DFT results

compound	symmetry	case	method	remark	result
BaNi4Au8	I4/mmm	-	r2SCAN meta-GGA	-	electronic DOS in a window of about ±0.4 eV centered on the Fermi energy 0.769 states/eV per atom
Ti8V3CrIr4	Pm-3m, #221	-	LAK	-	total magnetic moment per atom 0.43 Bohr magnetons per atom
WPt4Cu3	I4/mmm	(100) surface, 7.8 Å film	BEEF-vdW	-	electronic DOS in a window of about ±0.2 eV centered on the Fermi energy 0.721 states/eV per atom
SrCaGe (100)	P4/nmm, #129	22.0 Å film	HISS	-	E_vac − E_VBM 3.01 eV
ZrAgInSn	Pmmm	-	r2SCAN+rVV10	-	V/N 20.7 Å^3/atom
SnGe5Te6	Cm, #8	point defect Al_Ge (site 4 of 5), 1 in 15	HSE06 hybrid DFT	doubtful: it includes the strain energy of another functional's geometry	energy of substitution -0.13 eV
Fe4Co4Ni5	I4/m, #87	neutral point defect V_Ni (next to 4 Fe and 8 Ni), 26-atom cell, from the pure elements	r2SCAN meta-GGA	-	E_f 1.90 eV
Sc2Co3Au4	Fmmm, #69	-	DFT (PBEsol)	-	V/N 15.3 Å^3/atom
Mg4Ag3In	P4/mmm	Ga substituting for In, 1 in 4	HSE06 hybrid DFT	-	electronic DOS in a window of about ±0.4 eV centered on the Fermi energy 0.235 states/eV per atom
Fr2Se3	Cc, #9	neutral point defect O_i, 30-atom cell	r2SCAN0	-	calculated largest E_g near the Fermi energy 2.596 eV; calculated E_LUMO − E_HOMO 2.596 eV
KNaTeBr6 (11-20)	P312, #149	14.7 Å film	EV93	-	electron affinity χ 4.45 eV
CoAu2CuSn4	P3m1, #156	neutral point defect V_Sn (next to 3 Au and 3 Cu), 32-atom cell, from the pure elements	DFT-LDA	doubtful: it includes the strain energy of another functional's geometry	E_f 2.23 eV